Simulation summary

| Formula | Symmetry | System | Functional | Remark | Average nearest-neighbor outward relaxation at the defect site [Å] | Maximum change in position of a host atom [Å] |
|---|---|---|---|---|---|---|
| tetragonal MgZr<sub>2</sub>Ti | P4/mmm, #123 | neutral point defect Zr<sub>Ti</sub>, 36-atom cell | DFT-r2SCAN | - | 0.054 | 0.066 |
| monoclinic YSc<sub>4</sub>In<sub>3</sub>N<sub>8</sub> | Pm, #6 | neutral point defect Va<sub>Sc</sub> (site 3 of 4), 32-atom cell | DFT-r2SCAN | - | 0.152 | 0.185 |
| monoclinic ZnSi<sub>3</sub>O<sub>7</sub> | Cc, #9 | neutral point defect Va<sub>Zn</sub>, 44-atom cell | DFT-r2SCAN | - | 0.054 | 0.164 |
| monoclinic RbInP | C2/m, #12 | neutral point defect Va<sub>In</sub>, 36-atom cell | DFT-r2SCAN | - | 0.222 | 0.446 |
| monoclinic Pt<sub>4</sub>SSe<sub>4</sub>Te<sub>3</sub> | Cm, #8 | neutral point defect S<sub>Pt</sub> (next to 5 Se and 1 Te), 24-atom cell | r2SCAN+rVV10 | - | 0.116 | 0.133 |
| tetragonal VRu<sub>4</sub>Ge<sub>3</sub> | I4/mmm, #139 | neutral vanadium-on-ruthenium antisite defect, 32-atom cell | DFT-r2SCAN | doubtful | -0.033 | 0.134 |
| triclinic Ag<sub>8</sub>SeTe<sub>3</sub> | P1, #1 | neutral point defect Va<sub>Ag</sub> (next to 3 Ag and 3 Te), 24-atom cell | DFT-r2SCAN | - | -0.115 | 0.917 |
| In2GaAlSb4 | Pm | neutral Sb vacancy (site 5 of 8), 32-atom cell | DFT-r2SCAN | - | -0.196 | 0.735 |
| orthorhombic V<sub>3</sub>Rh<sub>5</sub> | Amm2, #38 | neutral point defect Va<sub>Rh</sub> (site 3 of 3), 32-atom cell | DFT-r2SCAN | - | -0.046 | 0.161 |
| tetragonal Ni<sub>5</sub>InTe | P4/mmm, #123 | neutral point defect Va<sub>Ni</sub> (12-fold site), 28-atom cell | DFT-r2SCAN | - | -0.002 | 0.092 |
| rhombohedral MgRh<sub>3</sub>Zn<sub>2</sub>O<sub>8</sub> | R-3m, #166 | neutral point defect Va<sub>O</sub> (next to 1 Mg, 2 Rh and 1 Zn), 28-atom cell | DFT-r2SCAN | - | 0.013 | 0.106 |
| tetragonal ZrPd<sub>5</sub>As | P4/mmm, #123 | neutral point defect As<sub>Pd</sub> (11-fold site), 28-atom cell | DFT-r2SCAN | - | 0.043 | 0.134 |
| hexagonal Ti<sub>5</sub>Sn<sub>4</sub> | P6<sub>3</sub>/mcm, #193 | neutral point defect Va<sub>Sn</sub> (9-fold site), 36-atom cell | DFT-r2SCAN | - | -0.058 | 0.335 |
| trigonal VPt<sub>3</sub>Te<sub>8</sub> | P-3m1, #164 | neutral point defect Va<sub>Te</sub> (site 1 of 4), 36-atom cell | rVV10 | - | 0.277 | 0.295 |
| rhombohedral TiNb<sub>2</sub>Mo<sub>4</sub>Al | R-3m, #166 | neutral point defect Al<sub>Mo</sub> (14-fold site), 32-atom cell | DFT-r2SCAN | - | 0.015 | 0.038 |
| TiGeO4 | Cm | neutral O vacancy (site 5 of 8), 36-atom cell | DFT-HSE06 | - | -0.018 | 0.560 |
| tetragonal Al<sub>5</sub>PSb<sub>4</sub> | I-4, #82 | neutral point defect Va<sub>Al</sub> (next to 1 P and 3 Sb), 40-atom cell | DFT-r2SCAN | - | -0.214 | 0.428 |
| trigonal ScGa<sub>2</sub>Al<sub>3</sub>N<sub>6</sub> | P3m1, #156 | neutral point defect Ga<sub>Al</sub> (site 1 of 3), 36-atom cell | DFT-r2SCAN | - | 0.051 | 0.053 |
| orthorhombic Co<sub>5</sub>Cu<sub>3</sub> | Fmm2, #42 | neutral point defect Va<sub>Co</sub> (next to 7 Co and 5 Cu), 32-atom cell | DFT-PBEsol | - | -0.019 | 0.053 |
| BaCu3S3 | Pm-3n | neutral Cu-on-S antisite, 28-atom cell | DFT-r2SCAN | - | 0.075 | 0.122 |
| orthorhombic RbPd<sub>2</sub>F<sub>5</sub> | Imma, #74 | neutral point defect Va<sub>Rb</sub>, 32-atom cell | DFT-r2SCAN | - | 0.071 | 1.010 |
| Ge2Bi2Te5 | P1 | neutral Bi vacancy (site 3 of 4), 36-atom cell | DFT-PBEsol | - | -0.209 | 1.017 |
| monoclinic HfMo<sub>2</sub>CrN<sub>4</sub> | Pm, #6 | neutral point defect Va<sub>N</sub> (site 4 of 8), 32-atom cell | DFT-r2SCAN | - | 0.074 | 0.267 |
| orthorhombic Nb<sub>2</sub>W<sub>2</sub>Ge<sub>3</sub>Si<sub>5</sub> | Pmm2, #25 | neutral point defect Nb<sub>W</sub> (next to 6 Ge and 4 Si), 24-atom cell | DFT-r2SCAN | - | 0.020 | 0.029 |
| orthorhombic BaLaAuTe<sub>3</sub> | Cmcm, #63 | neutral point defect Au<sub>La</sub>, 36-atom cell | DFT-r2SCAN | - | -0.170 | 0.475 |
| orthorhombic In<sub>3</sub>AlN<sub>4</sub> | Pmm2, #25 | neutral point defect Va<sub>N</sub> (next to 4 In), 32-atom cell | DFT-r2SCAN | - | -0.083 | 0.106 |
| Y3O | P6322 | neutral O vacancy, 24-atom cell | DFT-r2SCAN | - | 0.114 | 0.133 |
| tetragonal BaLaRu<sub>2</sub>Ge<sub>2</sub> | P4mm, #99 | neutral point defect Va<sub>Ge</sub> (site 1 of 2), 24-atom cell | DFT-r2SCAN | - | -0.005 | 0.207 |
| MnRuCoGa | F-43m | neutral Co-on-Mn antisite, 32-atom cell | DFT-r2SCAN | - | -0.024 | 0.040 |
| monoclinic MgHf<sub>4</sub>S<sub>8</sub> | C2/m, #12 | neutral point defect Va<sub>S</sub> (site 1 of 3), 26-atom cell | DFT-r2SCAN | - | -0.006 | 0.057 |
| FeCoPt2 | Cm | neutral Co vacancy, 36-atom cell | DFT-PBEsol | - | -0.012 | 0.057 |
| Ga4Al3N7 | Cm | neutral N vacancy (site 5 of 7), 28-atom cell | DFT-r2SCAN | - | -0.047 | 0.086 |